Simulation summary

[HSEsol] CaCu2TeBr2 (P21/c): volume = 26.9 Å³ per atom
[r²SCAN] manganese orthosilicate (Pmn21): largest atomic moment = 4.00 μB, magnetisation = 0.00 T, lead of parallel spins over the best other order = -73.3 meV per magnetic atom [expt.: Mn2SiO4 (tephroite, Pnma): ordered moment = 4.33 μB (single crystal, for Mn, 20 K, M2 site, antiferromagnetic component, in applied magnetic field, polarized neutron diffraction)]
[r²SCAN] Nb4Os2B3 (Pmma): density = 11.34 g/cm³, energy above competing phases = 101 meV/atom, cohesive energy = 7.26 eV/atom, states at Fermi level = 0.32 per eV per atom
[r²SCAN] SrThF4 (I4/mcm): formation energy = -3.75 eV per atom
[r²SCAN] YSb2O4Cl (P4/mmm): net magnetic moment = 0.00 μB per atom
[r²SCAN] LuHg2F7 (Imm2): net magnetic moment = 0.00 μB per atom
[r²SCAN] SrCaAu2Ge2 (P-6m2): density = 8.19 g/cm³, cohesive energy = 3.85 eV/atom, states at Fermi level = 0.29 per eV per atom
[r²SCAN] V2WC2 (Cmcm): volume = 10.4 Å³ per atom
[r²SCAN+U] KCrVF6 (I-4m2): net magnetic moment = 0.00 μB per atom
[r²SCAN] USbSe (P4/nmm): theoretical band gap = 0.00 eV
[r²SCAN] YMnAsN (Pmmn): net magnetic moment = 0.00 μB per atom
[r²SCAN+U] BaAl2TiO6 (P1): net magnetic moment = 0.00 μB per atom